DFT results

We ran r2SCAN on a defect pair of a zinc dopant on a gallium site and a zinc dopant on a gallium site in hexagonal gallium mononitride (most favourable atomic arrangement for each defect charge) (remark: not checked against measurements) and found that its Ω_rel at q = 0 is 2.2 Å^3, its rate of change of formation energy with (001) in-plane biaxial tensile strain at charge 0 is 25 meV/%, its lowest slope of formation energy vs. tensile strain among defect orientations, uniaxial stress along [100], charge 0 is 6 meV/% and its highest slope of formation energy vs. tensile strain among defect orientations, uniaxial stress along [100], charge 0 is 12 meV/%. When a defect pair of an indium vacancy defect and a tin dopant on an indium site in c-diindium trioxide (most favourable atomic arrangement for each defect charge) is calculated with HSE06 (remark: not checked against measurements), the relaxation volume ΔV_rel of the -2 charge state, Fermi energy at the valence band edge is 4.0 Å^3, the trace of the relaxation volume tensor for q = -2, EF at the CBM is -7.9 Å^3, the lowest (most negative or least positive) strain derivative of the formation energy among defect orientations, (001) biaxial tension, charge state -2, Fermi level at the valence band maximum is -54 meV/%, the max. slope of formation energy vs. (001) biaxial tensile strain across orientational variants of the defect, q = -2, EF = VBM is -28 meV/%, the strain derivative of the defect formation energy for uniaxial stress along [110] (tensile strain positive), charge state -2, EF at the VBM, minimum over defect orientations is -51 meV/% and the max. dE_f/dε over orientations (uniaxial stress ∥ [110], tensile ε > 0, q = -2, EF = E_VBM) is 18 meV/%. When O on N's site next to S on N's site in BN (space group F-43m) (in its lowest form at each charge) is calculated with HSE06 (remark: not checked against measurements), the Ω_rel at q = 0 is 12.9 Å^3, the lower bound over defect orientations of the formation energy change per unit tensile biaxial strain in the (001) plane, defect charge 0 is -607 meV/%, the maximum dE_f/dε over defect orientations for biaxial tensile strain in the (001) plane, charge state 0 is -302 meV/%, the lowest slope of formation energy vs. tensile strain among defect orientations, uniaxial stress along [110], charge 0 is -451 meV/% and the highest slope of formation energy vs. tensile strain among defect orientations, uniaxial stress along [110], charge 0 is -139 meV/%. We ran PBEsol on a defect pair of a single vacancy and substitutional gallium in fcc gold (most stable configuration on the diffusion path) (remark: a rival form or path lies close; this method missed its lab check) and found that its relaxation volume is -8.6 Å^3. When a defect pair of interstitial carbon and a vanadium dopant on a silicon site in 4H-carborundum (most favourable atomic arrangement for each defect charge) is calculated with DD-r2SCAN (remark: the spin is unsure; not checked against measurements), the relaxation volume ΔV_rel of the +1 charge state, Fermi energy at the valence band edge is 12.6 Å^3, the trace of the relaxation volume tensor for q = +1, EF at the CBM is 13.1 Å^3, the biaxial strain coefficient of the formation energy ((001) plane, tensile strain positive) in charge state +1, Fermi energy at the valence-band maximum is -314 meV/% and the first derivative of the defect formation energy with respect to tensile strain, [100] uniaxial stress, q = +1, Fermi level pinned at the top of the valence band is -125 meV/%. When O at a vacancy of Os near Os on Al's site in Al3 Os2 (space group I4/mmm) (replacing one 4e Al atom) is calculated with r2SCAN, the relaxation volume in a 245-site supercell is 3.1 Å^3, the shortest defect–Al distance is 1.78 Å and the Bader charge of the O defect atom is -1.79 e. We ran PBEsol on interstitial S in zinc-blende GaP (space group F-43m) (in the lowest form on its migration path) (remark: not checked against measurements) and found that its Ω_rel at q = 0 is 20.3 Å^3. We ran HSE06 on a defect pair of a phosphorus dopant on a silicon site and a phosphorus dopant on a silicon site in hafnon (hafnium(IV) silicate) (most favourable atomic arrangement for each defect charge) (remark: not checked against measurements) and found that its Ω_rel at q = 0 is 2.8 Å^3, its rate of change of formation energy with (001) in-plane biaxial tensile strain at charge 0 is -20 meV/%, its lowest slope of formation energy vs. tensile strain among defect orientations, uniaxial stress along [100], charge 0 is -11 meV/% and its highest slope of formation energy vs. tensile strain among defect orientations, uniaxial stress along [100], charge 0 is -9 meV/%. We ran r2SCAN on an indium antisite on the arsenic site in CuAu-I ordered InGaAs2 (chemically ordered alloy, most stable configuration at every charge state) (remark: the spin is unsure; not checked against measurements) and found that its relaxation volume ΔV_rel of the +2 charge state, Fermi energy at the valence band edge is 19.3 Å^3, its trace of the relaxation volume tensor for q = +2, EF at the CBM is 50.0 Å^3, its biaxial strain coefficient of the formation energy ((001) plane, tensile strain positive) in charge state +2, Fermi energy at the valence-band maximum is -164 meV/%, its lower limit over orientations of the formation energy vs. tensile strain slope, [100] uniaxial stress in the tetragonal setting, charge +2, Fermi energy at the valence band edge is -153 meV/% and its formation energy change per unit tensile strain under uniaxial stress along [100] (tetragonal axes), highest value over orientations, q = +2, EF at the valence band maximum is -8 meV/%. We ran r2SCAN on Ga on W's site next to a vacancy of W in W (space group Im-3m) (in the lowest form on its migration path) (remark: the same calculation in PBEsol missed its lab check) and found that its relaxation volume is -6.7 Å^3. We ran DD-r2SCAN on a defect pair of a magnesium dopant on a gallium site and an aluminum dopant on a gallium site in β-gallium sesquioxide (space group C2/m) (most favourable atomic arrangement for each defect charge) (remark: not checked against measurements) and found that its Ω_rel at q = 0 is 0.8 Å^3. When As on Si's site next to Zr on Si's site in alpha-quartz SiO2 (space group P3221) (in its lowest form at each charge) is calculated with HSE06 (remark: not checked against measurements), the relaxation volume ΔV_rel of the +1 charge state, Fermi energy at the valence band edge is 16.4 Å^3, the trace of the relaxation volume tensor for q = +1, EF at the CBM is 33.2 Å^3, the biaxial strain coefficient of the formation energy ((001) plane, tensile strain positive) in charge state +1, Fermi energy at the valence-band maximum is -55 meV/%, the strain derivative of the defect formation energy for uniaxial stress along [100] (tensile strain positive), charge state +1, EF at the VBM, minimum over defect orientations is -60 meV/% and the max. dE_f/dε over orientations (uniaxial stress ∥ [100], tensile ε > 0, q = +1, EF = E_VBM) is 37 meV/%. We ran DD-r2SCAN on a defect pair of a fluorine dopant on an oxygen site and a boron dopant on a silicon site in sinoite (disilicon dinitride oxide) (most favourable atomic arrangement for each defect charge) (remark: not checked against measurements) and found that its Ω_rel at q = 0 is -2.7 Å^3, its rate of change of formation energy with (001) in-plane biaxial tensile strain at charge 0 is -31 meV/% and its formation energy change per unit tensile strain under [100] uniaxial stress, defect charge 0 is -62 meV/%. When a defect pair of hydrogen at an interstitial site and a zinc dopant on an aluminum site in corundum (aluminum(III) oxide) (most favourable atomic arrangement for each defect charge) is calculated with HSE06 (remark: not checked against measurements), the Ω_rel at q = 0 is 7.4 Å^3, the rate of change of formation energy with (001) in-plane biaxial tensile strain at charge 0 is -204 meV/%, the lowest slope of formation energy vs. tensile strain among defect orientations, uniaxial stress along [100], charge 0 is -110 meV/% and the highest slope of formation energy vs. tensile strain among defect orientations, uniaxial stress along [100], charge 0 is -49 meV/%. We ran DD-r2SCAN on a defect pair of a tellurium dopant on an arsenic site and a beryllium dopant on a gallium site in cubic gallium monoarsenide (most favourable atomic arrangement for each defect charge) and found that its Ω_rel at q = 0 is -0.1 Å^3, its rate of change of formation energy with (001) in-plane biaxial tensile strain at charge 0 is 0 meV/%, its lowest slope of formation energy vs. tensile strain among defect orientations, uniaxial stress along [110], charge 0 is -1 meV/% and its highest slope of formation energy vs. tensile strain among defect orientations, uniaxial stress along [110], charge 0 is 1 meV/%. We ran HSEsol on a defect pair of an yttrium dopant on an aluminum site and a scandium dopant on an aluminum site in wurtzite aluminium nitride (most favourable atomic arrangement for each defect charge) (remark: not checked against measurements) and found that its Ω_rel at q = 0 is 18.6 Å^3, its rate of change of formation energy with (001) in-plane biaxial tensile strain at charge 0 is -491 meV/%, its lowest slope of formation energy vs. tensile strain among defect orientations, uniaxial stress along [100], charge 0 is -177 meV/% and its highest slope of formation energy vs. tensile strain among defect orientations, uniaxial stress along [100], charge 0 is -171 meV/%. We ran r2SCAN on a defect pair of a magnesium dopant on a silicon site and a boron dopant on a silicon site in β-trisilicon tetranitride (most favourable atomic arrangement for each defect charge) (remark: the pair may not be bound; not checked against measurements) and found that its relaxation volume ΔV_rel of the -3 charge state, Fermi energy at the valence band edge is 4.2 Å^3, its trace of the relaxation volume tensor for q = -3, EF at the CBM is -2.7 Å^3, its biaxial strain coefficient of the formation energy ((001) plane, tensile strain positive) in charge state -3, Fermi energy at the valence-band maximum is -70 meV/%, its strain derivative of the defect formation energy for uniaxial stress along [100] (tensile strain positive), charge state -3, EF at the VBM, minimum over defect orientations is -72 meV/% and its max. dE_f/dε over orientations (uniaxial stress ∥ [100], tensile ε > 0, q = -3, EF = E_VBM) is 18 meV/%. We ran r2SCAN on a defect pair of a titanium dopant on a hafnium site and an aluminum dopant on a zirconium site in hafnium zirconate (space group Pc) (chemically ordered alloy, most stable configuration at every charge state) (remark: not checked against measurements) and found that its relaxation volume ΔV_rel of the -1 charge state, Fermi energy at the valence band edge is -4.8 Å^3, its trace of the relaxation volume tensor for q = -1, EF at the CBM is -6.9 Å^3, its biaxial strain coefficient of the formation energy ((001) plane, tensile strain positive) in charge state -1, Fermi energy at the valence-band maximum is 92 meV/% and its first derivative of the defect formation energy with respect to tensile strain, [100] uniaxial stress, q = -1, Fermi level pinned at the top of the valence band is -23 meV/%. When a defect pair of a tellurium vacancy defect and a cadmium vacancy defect in zincblende cadmium(II) telluride (space group F-43m) (most favourable atomic arrangement for each defect charge) is calculated with r2SCAN (remark: not checked against measurements), the relaxation volume ΔV_rel of the +2 charge state, Fermi energy at the valence band edge is 24.7 Å^3, the trace of the relaxation volume tensor for q = +2, EF at the CBM is 50.2 Å^3, the lowest (most negative or least positive) strain derivative of the formation energy among defect orientations, (001) biaxial tension, charge state +2, Fermi level at the valence band maximum is -68 meV/%, the max. slope of formation energy vs. (001) biaxial tensile strain across orientational variants of the defect, q = +2, EF = VBM is 14 meV/%, the strain derivative of the defect formation energy for uniaxial stress along [110] (tensile strain positive), charge state +2, EF at the VBM, minimum over defect orientations is -42 meV/% and the max. dE_f/dε over orientations (uniaxial stress ∥ [110], tensile ε > 0, q = +2, EF = E_VBM) is 23 meV/%. We ran DD-r2SCAN on interstitial W in wurtzite BeO (space group P63mc) (in the lowest form on its migration path) (remark: a rival form or path lies close; not checked against measurements) and found that its relaxation volume ΔV_rel of the +2 charge state, Fermi energy at the valence band edge is 21.9 Å^3 and its trace of the relaxation volume tensor for q = +2, EF at the CBM is 38.2 Å^3. When Fe on B's site in cubic BAs (space group F-43m) (in its lowest form at each charge) is calculated with DD-r2SCAN (remark: not checked against measurements), the relaxation volume ΔV_rel of the -1 charge state, Fermi energy at the valence band edge is 14.9 Å^3, the trace of the relaxation volume tensor for q = -1, EF at the CBM is 15.9 Å^3, the lowest (most negative or least positive) strain derivative of the formation energy among defect orientations, (001) biaxial tension, charge state -1, Fermi level at the valence band maximum is -219 meV/%, the max. slope of formation energy vs. (001) biaxial tensile strain across orientational variants of the defect, q = -1, EF = VBM is -183 meV/%, the strain derivative of the defect formation energy for uniaxial stress along [110] (tensile strain positive), charge state -1, EF at the VBM, minimum over defect orientations is -108 meV/% and the max. dE_f/dε over orientations (uniaxial stress ∥ [110], tensile ε > 0, q = -1, EF = E_VBM) is -90 meV/%. When Y on Hf's site next to a vacancy of O in HfO2 (space group Pca21) (in its lowest form at each charge) is calculated with r2SCAN (remark: not checked against measurements), the relaxation volume ΔV_rel of the -1 charge state, Fermi energy at the valence band edge is 4.9 Å^3, the trace of the relaxation volume tensor for q = -1, EF at the CBM is 3.2 Å^3, the biaxial strain coefficient of the formation energy ((001) plane, tensile strain positive) in charge state -1, Fermi energy at the valence-band maximum is -104 meV/% and the first derivative of the defect formation energy with respect to tensile strain, [100] uniaxial stress, q = -1, Fermi level pinned at the top of the valence band is -4 meV/%. We ran HSE06 on zinc at an interstitial site in alpha-calcium difluoride (most stable configuration on the diffusion path) (remark: a rival form or path lies close; not checked against measurements) and found that its relaxation volume ΔV_rel of the +2 charge state, Fermi energy at the valence band edge is 18.4 Å^3 and its trace of the relaxation volume tensor for q = +2, EF at the CBM is 42.8 Å^3. We ran HSE06 on germanium at an interstitial site in cubic scandium sesquioxide (most stable configuration on the diffusion path) (remark: not checked against measurements) and found that its Ω_rel at q = 0 is 15.8 Å^3. We ran HSE06 on Re on Ge's site in diamond-cubic Ge (space group Fd-3m) (in its lowest form at each charge) and found that its Ω_rel at q = 0 is 0.1 Å^3, its lower bound over defect orientations of the formation energy change per unit tensile biaxial strain in the (001) plane, defect charge 0 is -6 meV/%, its maximum dE_f/dε over defect orientations for biaxial tensile strain in the (001) plane, charge state 0 is 10 meV/%, its lowest slope of formation energy vs. tensile strain among defect orientations, uniaxial stress along [110], charge 0 is -3 meV/% and its highest slope of formation energy vs. tensile strain among defect orientations, uniaxial stress along [110], charge 0 is 5 meV/%. When Be on C's site next to a vacancy of C in C (space group Fd-3m) (in its lowest form at each charge) is calculated with HSEsol, the relaxation volume ΔV_rel of the -1 charge state, Fermi energy at the valence band edge is 0.6 Å^3, the trace of the relaxation volume tensor for q = -1, EF at the CBM is -0.2 Å^3, the lowest (most negative or least positive) strain derivative of the formation energy among defect orientations, (001) biaxial tension, charge state -1, Fermi level at the valence band maximum is -44 meV/%, the max. slope of formation energy vs. (001) biaxial tensile strain across orientational variants of the defect, q = -1, EF = VBM is -8 meV/%, the strain derivative of the defect formation energy for uniaxial stress along [110] (tensile strain positive), charge state -1, EF at the VBM, minimum over defect orientations is -136 meV/% and the max. dE_f/dε over orientations (uniaxial stress ∥ [110], tensile ε > 0, q = -1, EF = E_VBM) is 92 meV/%. When Br_i migration in dinickel silicide (space group Pnma) (at the highest saddle along [010] from the kick-out minimum (Br in the Si site), Br with 7 Ni and 2 Si nearest neighbours, displaced Ni and Si host atoms) is calculated with r2SCAN (remark: rough, from a coarse k-mesh), the relaxation volume is 30.0 Å^3. When argon at an interstitial site in trinickel silicide (space group Pm-3m) (another low site, Ar takes a site of Si and pushes that atom out, Ar next to 11 Ni and 2 Si, host Si/Ni displaced off the lattice sites, 0.51 Å from the nearest ideal Si site) is calculated with r2SCAN (remark: rough, from a coarse k-mesh), the relaxation volume is 31.2 Å^3. When iodine at an interstitial site in titanium(IV) carbide (space group Fm-3m) (energetically most favorable site, I dislodges C and takes its place, 6 Ti and 13 C around I, host C moved off regular sites) is calculated with r2SCAN (remark: rough, from a coarse k-mesh), the relaxation volume is 29.6 Å^3. We ran HSE06 on Ni on Al's site in zinc-blende AlAs (space group F-43m) (in its lowest form at each charge) (remark: not checked against measurements) and found that its relaxation volume ΔV_rel of the -2 charge state, Fermi energy at the valence band edge is -1.5 Å^3, its trace of the relaxation volume tensor for q = -2, EF at the CBM is 5.4 Å^3, its biaxial strain coefficient of the formation energy ((001) plane, tensile strain positive) in charge state -2, Fermi energy at the valence-band maximum is 7 meV/%, its strain derivative of the defect formation energy for uniaxial stress along [110] (tensile strain positive), charge state -2, EF at the VBM, minimum over defect orientations is -4 meV/% and its max. dE_f/dε over orientations (uniaxial stress ∥ [110], tensile ε > 0, q = -2, EF = E_VBM) is 11 meV/%. We ran r2SCAN on a defect pair of a nitrogen dopant on an oxygen site and a magnesium dopant on an aluminum site in rhombohedral lanthanum aluminium oxide (space group R-3c) (most favourable atomic arrangement for each defect charge) (remark: rough, as the host's stress is far from linear; not checked against measurements) and found that its relaxation volume ΔV_rel of the +3 charge state, Fermi energy at the valence band edge is 18.2 Å^3 and its trace of the relaxation volume tensor for q = +3, EF at the CBM is 15.4 Å^3. We ran PBEsol on titanium at an interstitial site in tetragonal germanium(IV) oxide (most stable configuration on the diffusion path) (remark: not checked against measurements) and found that its relaxation volume ΔV_rel of the +2 charge state, Fermi energy at the valence band edge is 27.0 Å^3 and its trace of the relaxation volume tensor for q = +2, EF at the CBM is 43.5 Å^3.